Simulation summary

Crystal & Symmetry & System & Method & Result \\
\hline
(10-1)-oriented CsOH·3H2O surface & P21/c, monoclinic & top layer H, then CsH & r²SCAN+rVV10 & surface relaxation Δz of the outer H atoms (relative to the slab center, outward positive) 0.28 Å \\
Zr5Sn2C3 & R-3m & (01-12) surface, ending in Sn over Zr, Zr, C and ZrC & r²SCAN & surface relaxation Δz of the outer Sn atoms (relative to the slab center, outward positive) 0.02 Å \\
Sb2Se3 (antimony triselenide) & C2/m, monoclinic & (20-1) face, top layer SbSe, then Se and Sb & r²SCAN+rVV10 & surface relaxation Δz of the outer Sb atoms (relative to the slab center, outward positive) -0.09 Å; surface relaxation Δz of the outer Se atoms (relative to the slab center, outward positive) 0.36 Å \\
(10-11)-oriented rosiaite-type manganese antimonate surface & - & top layer O, then O and Sb & r²SCAN+U & surface relaxation Δz of the outer O atoms (relative to the slab center, outward positive) -0.02 Å \\
(110)-oriented Cu2SiSe3 surface & Cmc21, orthorhombic & top layer CuSiSe2, then Cu2Se2 & r²SCAN & surface relaxation Δz of the outer Cu atoms (relative to the slab center, outward positive) -0.64 Å; surface relaxation Δz of the outer Si atoms (relative to the slab center, outward positive) -0.69 Å; surface relaxation Δz of the outer Se atoms (relative to the slab center, outward positive) 0.14 Å \\
Sr3Cu2Ga4 & C2/m & (100) surface, ending in half a plane of Sr over Ga & r²SCAN & surface relaxation Δz of the outer Sr atoms (relative to the slab center, outward positive) -0.10 Å \\
V2C & P-3m1 & (01-11) surface, ending in V over C & r²SCAN & surface relaxation Δz of the outer V atoms (relative to the slab center, outward positive) -0.17 Å \\
(101)-oriented YNi2P2 surface & I4/mmm, tetragonal & top layer P, then Ni & r²SCAN & surface relaxation Δz of the outer P atoms (relative to the slab center, outward positive) -0.04 Å \\
(110)-oriented C15b Laves phase MgCu4Sn surface & - & top layer half a layer of Cu, then MgCu2Sn & r²SCAN & surface relaxation Δz of the outer Cu atoms (relative to the slab center, outward positive) -0.29 Å \\
Fe7Co & C2/m & (112) surface, ending in Fe7Co over Fe7Co & r²SCAN & surface relaxation Δz of the outer Fe atoms (relative to the slab center, outward positive) -0.01 Å; surface relaxation Δz of the outer Co atoms (relative to the slab center, outward positive) -0.10 Å \\
FeSi (iron monosilicide) & Pm-3m, cubic & (100) face, top layer half a layer of Si, then Fe & r²SCAN & surface relaxation Δz of the outer Si atoms (relative to the slab center, outward positive) -0.25 Å \\
(010)-oriented PtSn4-type IrSn4 surface & - & top layer 2 Sn, then Ir & r²SCAN & surface relaxation Δz of the outer Sn atoms (relative to the slab center, outward positive) 0.05 Å \\